{"formula": "monoclinic (P21/c) HfO2 with Gd on 6.25% and Sc on 6.25% of cation sites and compensating vacancies on 3.12% of O sites", "case": "stress-free, Hf28Gd2Sc2O62 SQS supercell, one configuration", "xc": "r²SCAN", "remark": "not checked against measurements", "mean optical permittivity": 4.46}
{"formula": "Ni-doped Σ5 (210)[001] symmetric tilt grain boundary in fcc Rh", "case": "Rh-site substitution, solute areal density 6.19 nm⁻²", "xc": "LDA + Landauer transport", "remark": "the same calculation in r2SCAN missed its lab check on pure metals' clean boundaries; the solute changed the boundary's structure; what a magnetic solute adds depends strongly on the functional; the functionals differ on the solute's moment; may not be converged; its magnetic state is unsure", "specific resistance added to the clean boundary's [fΩ m²]": 0.087, "specific resistance [fΩ m²]": 0.404, "mean electron reflection probability [%]": 48.6, "Landauer conductance per area [×10¹⁵ S/m²]": 1.205}
{"formula": "polar orthorhombic Hf0.25Zr0.75O2 (S.G. 29, Pca21), 6.25% O site vacancies, uncompensated", "case": "σ = 0, Zr24Hf8O60 SQS (one configuration), homogeneous P reversal through Pbcm, O anions traversing the metal planes", "xc": "HSE06 on r2SCAN+rVV10 geometries", "remark": "not checked against measurements", "switching barrier [meV per formula unit]": 143.7}
{"formula": "β-Si3N4(0001) with 6.0 NH2/nm² and 6.0 NH/nm²", "case": "band of the antisymmetric Mo-F stretch of F bonded to Mo (2 modes per cell) at the reacting site after the step N-MoF5* + N2H4 → N-MoF4(NHNH2)* + HF (earlier: MoF6 binds at N-H and loses F as HF; one surface proton had also moved), computational cell 1.5 nm² in area", "xc": "rev-vdW-DF2", "remark": "such values missed their lab check in r2SCAN+rVV10; the product may have lower forms; less sure, as it couples to atoms that were held", "harmonic wavenumber (intensity-weighted mean) [cm-1]": 486}
{"formula": "cyclo-C(CH2CH3)(SiI3)CHCHCHCH/NiSi(111) (Ni/Si termination)", "xc": "rev-vdW-DF2", "remark": "this method missed its lab check on binding energies", "harmonic free energy of adsorption at 10 Pa (200 °C) [eV]": -0.21, "harmonic free energy of adsorption at 10 Pa (300 °C) [eV]": 0.14, "harmonic free energy of adsorption at 10 Pa (400 °C) [eV]": 0.49}
{"formula": "quartz (SiO2)", "sg": "P3221", "case": "silicon vacancy, charge state 0", "xc": "r²SCAN", "remark": "such values missed their lab check", "initial-state O 1s binding-energy shift from the perfect crystal (one atom 1.2 Å from the defect's centre) [eV]": 0.04, "initial-state O 1s binding-energy shift from the perfect crystal (one atom 1.7 Å from the defect's centre) [eV]": 3.68, "initial-state O 1s binding-energy shift from the perfect crystal (one atom 1.8 Å from the defect's centre) [eV]": 1.65, "initial-state O 1s binding-energy shift from the perfect crystal (one atom 1.9 Å from the defect's centre) [eV]": 1.42, "initial-state O 1s binding-energy shift from the perfect crystal (one atom 3.1 Å from the defect's centre) [eV]": 0.22, "initial-state O 1s binding-energy shift from the perfect crystal (one atom 3.2 Å from the defect's centre) [eV]": -0.02}
{"formula": "Nb solute at the Σ19 (116)/[1-10] symmetrical tilt grain boundary of bcc Mo", "case": "on a Mo site at a distance of 1.1 Å from the grain boundary plane, 1 solute atom per 0.61 nm² of boundary", "xc": "r²SCAN", "remark": "this method missed its lab check", "segregation energy from a substitutional site in bulk Mo (negative if bound) [eV]": -0.01}
{"formula": "TiN", "sg": "Fm-3m", "case": "free-standing 0.64 nm thick (100) film, 3 atomic layers, with 5.6 Cl atoms/nm² adsorbed in an ordered layer on the top face", "xc": "PBEsol on rescaled r2SCAN geometries", "density of states at the Fermi level (per atom of the conductor) [states/(eV atom)]": 0.321}
{"formula": "In-Ga-Zn oxide (amorphous, 3:2:1 metal atomic ratio)", "case": "In atom (bonded to 4 O; to 5 O without the defect; 2.58 Å from the defect) at an O vacancy holding one H (charge +1; as H on metal; the missing O was bonded to 3 In and 1 Ga; nearest metals In at 1.9 Å, In at 2.2 Å, In at 2.6 Å, Ga at 2.7 Å and In at 3.8 Å)", "xc": "HSE06 on r2SCAN geometries", "remark": "such values missed their lab check, which had only other elements; a learned potential made the glass", "quadrupole coupling C_Q of ¹¹⁵In [MHz]": 199}
{"formula": "a 4-layer stack of WSe2 in AbA BcB CaC AbA stacking", "case": "sites lettered from the bottom, anions in capitals", "xc": "r2SCAN+rVV10", "lattice constant (fixed at the lone layer's) [Å]": 3.303, "electrostatic potential step (vacuum above minus below) [mV]": -143.6, "out-of-plane 2D polarization (positive upward) [pC/m]": -1.271}
{"formula": "hydroxylated monoclinic HfO2(-111), with 2.3 terminal OH and 2.3 bridging OH per nm²", "case": "band of the skeletal bend at C bonded to C and three F (mixed with the skeletal bend at C bonded to C and two O; antisymmetric C-F stretch of CF bonded to C and two F; the 2nd highest in wavenumber of 4 such; one mode per cell) at the reacting site after the step OH* + CF3COOH → O2CCF3* + H2O, 1.3 nm² cell", "xc": "rev-vdW-DF2", "remark": "such values missed their lab check in r2SCAN+rVV10; the product may have lower forms", "harmonic wavenumber [cm-1]": 594}
{"formula": "amorphous In-Ga-Zn oxide (In:Ga:Zn = 1:1:2)", "case": "O atom (neighbours Ga at 1.85 Å (which has 3 O), Zn at 2.00 Å (4 O), In at 2.26 Å (6 O); 2.75 Å from the defect) at an O vacancy (charge +1; the missing O was bonded to 1 In, 1 Ga and 2 Zn; nearest metals Ga at 1.7 Å, Zn at 2.2 Å, In at 2.4 Å, Zn at 2.9 Å and Ga at 3.2 Å)", "xc": "LAK on r2SCAN geometries", "remark": "a learned potential made the glass; this form is never the stable one in HSE06", "net s spin on the atom (in its PAW sphere) [electrons]": 0.005, "net p spin on the atom (in its PAW sphere) [electrons]": 0.061}
{"formula": "rhombohedral BaTiO3", "sg": "R3m", "case": "interstitial F", "xc": "HSE", "remark": "a lower state may be missing; a further charge may be stable; this method missed its lab check", "lowest stable charge [e]": -1}
{"formula": "CH3 adsorbed on Ru(10-15)", "xc": "r2SCAN+rVV10//rev-vdW-DF2", "remark": "the same calculation in rev-vdW-DF2 missed its lab check on binding energies", "harmonic free energy of adsorption at 10 Pa (200 °C) [eV]": -1.41, "harmonic free energy of adsorption at 10 Pa (300 °C) [eV]": -1.17, "harmonic free energy of adsorption at 10 Pa (400 °C) [eV]": -0.94}
{"formula": "the gas-phase protolysis MoOF4 + N2H4 → MoO(NH2NH)F3 + HF", "xc": "r2SCAN-D4//ωB97X-D3(BJ)", "remark": "the same calculation in ωB97M-V missed its lab check on transition metals' reaction enthalpies", "reaction enthalpy at 298 K [kJ/mol]": -3.7}
{"formula": "layer of NO adsorbed on the silicon-terminated (10-11) face of hexagonal-phase MoSi2", "case": "slab area 1.07 × 10⁻¹⁴ cm² per cell", "xc": "optB88-vdW//rev-vdW-DF2", "remark": "not checked against measurements; at best metastable in rev-vdW-DF2", "mean adsorption energy per adsorbate (negative if bound) (0.9 per nm²) [eV]": -2.54}
{"formula": "uncovered W(110) vs. NH2/NH-terminated amorphous Si3N4 (4.3 and 4.3 per nm² respectively)", "case": "initial uptake of MoCl5 after the inhibitor 1,3-diisopropylimidazol-2-ylidene (100 Pa; a layer with a one-molecule gap in each cell wherever it stays), P_prec = 10 Pa", "xc": "transition-state theory on optB88-vdW//r2SCAN+rVV10 (no better than guessing on published processes)", "remark": "r2SCAN+rVV10 missed its lab check on sticking probabilities; first steps on ideal surfaces, not a film's selectivity; one patch of a glass that a learned potential made; the slab has a lower form; this approach missed its lab check on selectivity; uptake on Si3N4 may be too high; uptake on W(110) is rough", "log10 of the uptake rate on W(110) over that on Si3N4 (250 °C)": 0.0, "log10 of the uptake rate on W(110) over that on Si3N4 (400 °C)": 0.0, "log10 of the uptake rate on W(110) over that on Si3N4 (550 °C)": 0.4}
{"formula": "HfSb", "sg": "Cmcm", "case": "r2SCAN structure, axes a < b < c", "xc": "LAK", "ballistic conductance per area (across the (111) plane) [×10¹⁵ S/m²]": 0.285}
{"formula": "amorphous InGaZnO4 (a-InGaZnO4)", "case": "In atom (with a share of the trapped electrons; neighbours O at 2.12, 2.18, 2.19 and 2.27 Å; nearest metal Ga at 2.69 Å; 5.23 Å from the defect) at interstitial H (charge -1; as a hydroxyl; nearest metals Ga at 2.4 Å, Zn at 2.7 Å, In at 2.7 Å, Ga at 2.9 Å and Ga at 3.0 Å)", "xc": "r²SCAN", "remark": "not checked against measurements; a learned potential made the glass; metals trap two of the electrons, and in HSE06 such forms are almost never as stable as charge +1; includes a lasting rearrangement of the glass; without the cell's charged background, about 0.2 eV higher per unit of positive charge; with the core hole its sign may differ", "initial-state In 1s binding-energy shift (relative to its element's mean in the defect-free film) [eV]": 0.03, "initial-state In 1s binding-energy shift (relative to the same atom without the defect) [eV]": 0.21}
{"formula": "an O vacancy with added 2 H near the interface of amorphous HfO2 on amorphous In3GaZn2O8", "case": "0.5 Å into the amorphous In3GaZn2O8 from interface 1", "xc": "HSE", "remark": "one site in one model; a lower structure may be missing; the passivant doesn't stay bonded at the defect; a nearby site is lower; a lower state of another sort isn't counted; includes a wider rearrangement of the stack; not checked against measurements", "passivation reaction energy (negative if exothermic) exchanging atoms with H2 molecules (Fermi level at mid-gap of amorphous In3GaZn2O8) [eV]": -1.92}
{"formula": "the reaction CH2N* → HCN* + H* on Si-terminated TaSi2(10-12)", "xc": "optB88-vdW//rev-vdW-DF2", "remark": "not checked against measurements; the surface itself rearranges", "reaction energy (each species adsorbed separately) [eV]": 0.33}
{"formula": "otherwise clean Si(001)-2×1 with an in-plane strain of −1.5%", "case": "reaction PH2* → PH* + H* (decomposition of an adsorbed fragment; the group's H moves to a surface Si atom that is two bonds from its site, and its P atom bonds to a surface Si atom that is two bonds from its site) at the two atoms of one dimer (Si-PH2 and Si-H), slab model with a 2.29 nm² lateral cell", "xc": "rev-vdW-DF2//r2SCAN+rVV10", "remark": "not checked against measurements; a bare dimer is flat rather than buckled in some state", "reaction energy [eV]": -0.11, "reaction energy (to the product, at the best site found) [eV]": -0.59}
{"formula": "anatase TiO2(001) ALD starting surface with 4.7 terminal hydroxyls (OH) per nm²", "case": "reaction O-Ti(OiPr)3* + H2O → O-Ti(OH)(OiPr)2* + iPrOH (co-reactant's ligand exchange; following O-H* + Ti(OiPr)4 → O-Ti(OiPr)3* + iPrOH; the grafted Ti is bonded to one O and one OH of the surface), slab model with a 1.28 nm² lateral cell", "xc": "r2SCAN+rVV10", "remark": "other bonds change too; the saddle covers only a later part of the step", "lower bound on the transition state's imaginary frequency [cm-1]": 438}
{"formula": "a-In-Ga-O (cation ratio In:Ga = 1:5)", "case": "O atom (neighbours Ga at 1.84 Å (which has 4 O), Ga at 1.86 Å (4 O), In at 2.39 Å (4 O); 4.26 Å from the defect) at an O vacancy holding one H (charge 0; as H on metal; the missing O was bonded to 3 Ga; nearest metals Ga at 1.8 Å, Ga at 1.8 Å, Ga at 2.4 Å, Ga at 3.4 Å and Ga at 3.5 Å)", "xc": "LAK on r2SCAN geometries", "remark": "not checked against measurements; a learned potential made the glass; this form is never the stable one in HSE06", "isotropic ¹⁷O hyperfine coupling [MHz]": -94.0, "principal ¹⁷O hyperfine value (smallest in size) [MHz]": -84.0, "principal ¹⁷O hyperfine value (middle in size) [MHz]": -84.0, "principal ¹⁷O hyperfine value (largest in size) [MHz]": -112}
{"formula": "In-Ga-Zn oxide (amorphous, 1:3:2 metal atomic ratio)", "case": "O atom (neighbours Ga at 1.87 Å (which has 4 O), Zn at 1.90 Å (4 O), Zn at 1.96 Å (4 O), Zn at 1.98 Å (4 O)), quenched structure 1, no defects", "xc": "LAK ΔSCF on r2SCAN geometries", "remark": "not checked against measurements; a learned potential made the glass", "core-level O 1s binding-energy shift (relative to its element's mean in the defect-free film) [eV]": -0.02}
{"formula": "a-Ga-Zn-O (cation ratio Ga:Zn = 1:2)", "case": "O atom (bonded to 1 Ga and 2 Zn; to 1 Ga and 3 Zn without the defect; 3.86 Å from the defect) at interstitial H (charge -1; as a hydroxyl; nearest metals Zn at 2.5 Å, Zn at 2.7 Å, Zn at 2.8 Å, Ga at 2.9 Å and Ga at 3.0 Å)", "xc": "r²SCAN", "remark": "such values missed their lab check; a learned potential made the glass; it may ionize in a larger cell; metals trap two of the electrons, and in HSE06 such forms are almost never as stable as charge +1", "quadrupole coupling C_Q of ¹⁷O [MHz]": 4.55, "field-gradient asymmetry η": 0.75}
{"formula": "CH3CHCH3* → CH3CCH3* + H* on the Si-terminated tetragonal WSi2(112) surface", "xc": "optB88-vdW//rev-vdW-DF2", "remark": "the same calculation in rev-vdW-DF2 missed its lab check; the barrier may be too low, as DFT didn't follow the whole path", "activation barrier from the adsorbed reactant [eV]": 1.65}
{"formula": "α-Al2O3", "sg": "R-3c", "case": "native oxygen interstitial adjacent to a silicon-on-aluminum substitution, charge +1, atom: Si with 6 O at 1.65 to 1.89 Å, part of the defect", "xc": "r2SCAN ΔSCF", "remark": "such values missed their lab check; the frozen core may make Si's shifts 10 to 20% too large", "core-level Si 2p binding-energy shift (relative to Si on Al's site at charge +1) [eV]": -0.39, "initial-state part of the Si 2p shift (relative to Si on Al's site at charge +1) [eV]": -0.42, "final-state (screening) part of the Si 2p shift (relative to Si on Al's site at charge +1) [eV]": 0.03}
{"formula": "aqueous equilibrium [Mg(H2O)6]²⁺ + C2H4O7P2⁴⁻ ⇌ [Mg(C2H4O7P2)(H2O)4]²⁻ + 2 H2O", "case": "ligand, in any protonation state: 1-hydroxyethane-1,1-diphosphonate", "xc": "r2SCAN-D4/SMD//B3LYP-D4 with no outer waters", "remark": "the same calculation in ωB97M-V/SMD missed its lab check; the method's mean absolute error on like measurements is 8.8 log units", "log10 of the binding constant at 25 °C": 26.5}
{"formula": "Ti_6 on clean distorted-cubic TaN(100)", "case": "unreacted adsorbed state", "xc": "RPBE", "remark": "the same calculation in r2SCAN+rVV10 missed its lab check; a larger cell may hold a lower, longer shape; rests on an intact structure that is metastable against reacting with the surface; a soft, vacancy-free slab, unlike the real crystal", "energy of the heaped or upright form less the flat-lying form [eV]": 0.89}
{"formula": "isolated neutral Sr–Te atom pair", "case": "lowest electronic state found, positive when Te carries the partial positive charge", "xc": "scalar-relativistic r2SCAN", "dipole moment (1.3 Å apart) [D]": -0.89, "dipole moment (1.4 Å apart) [D]": -1.11, "dipole moment (1.5 Å apart) [D]": 0.18, "dipole moment (1.6 Å apart) [D]": 0.09, "dipole moment (1.8 Å apart) [D]": -2.00, "dipole moment (2 Å apart) [D]": -5.07}
{"formula": "an isolated pair of neutral Cl and Sb atoms", "case": "lowest electronic state found, classical scattering by the repulsive part of the potential, Cl striking Sb at rest, by laboratory energy", "xc": "scalar-relativistic r2SCAN", "remark": "not checked against measurements", "nuclear stopping cross section (at 129 eV) [eV Å²]": 202, "nuclear stopping cross section (at 387 eV) [eV Å²]": 358, "nuclear stopping cross section (at 1291 eV) [eV Å²]": 616, "nuclear stopping cross section (at 3873 eV) [eV Å²]": 893}